* MgTiN2 (R-3m), (11-20) surface, 13.5 Å film: PBEsol γ_surf 2.50 J/m2
* LaYNi2Ge4 (110) surface (No. 38), film 7.4 angstroms in thickness: SevenNet-0 (machine-learned potential) γ_surf 0.97 J/m2
* Fe2CoPt2Ni (110) surface (No. 99), film 5.6 angstroms in thickness: EAM (force field) γ_surf 2.42 J/m2
* NaAgF2 (100) surface (No. 12), film 8.2 angstroms in thickness: SevenNet-l3i5 (machine-learned potential) γ_surf 0.20 J/m2
* MgAu8Ga2 (110) surface (No. 12), film 7.7 angstroms in thickness: PET-OMat-S (machine-learned potential) γ_surf 0.77 J/m2
* La6AlSb2 (10-10) surface (No. 189), film 7.3 angstroms in thickness: r2SCAN+D3(BJ) γ_surf 1.03 J/m2
* beta-NaFeO2-type cadmium germanium nitride (010) surface, film 6.9 angstroms in thickness: r2SCAN+SOC (remark: doubtful: it includes the strain energy of another functional's geometry) γ_surf 1.60 J/m2
* Mg4CuGa (001) surface (No. 15), film 9.5 angstroms in thickness: LDA (VWN) (remark: doubtful: it includes the strain energy of another functional's geometry) γ_surf 0.97 J/m2
* Ru2CuAl3 (001) surface (No. 51), film 12.6 angstroms in thickness: r2SCAN γ_surf 1.51 J/m2
* Ta3Mo5 (100) surface (No. 107), film 11.2 angstroms in thickness: PET-OMAD-S (machine-learned potential) γ_surf 2.95 J/m2
* La5Pt2 (001) surface (No. 15), film 7.2 angstroms in thickness: PET-OMAD-S (machine-learned potential) γ_surf 0.82 J/m2
* Ti2VSn (110) surface (No. 123), film 11.7 angstroms in thickness: PET-OMat-S (machine-learned potential) γ_surf 1.47 J/m2